DFT results

cubic TiIr3(100) deposited on cubic LaP(100) was studied in r2SCAN+rVV10, where its shortest distance across equals 2.43 Å and its interface dipole equals 1.63 eV.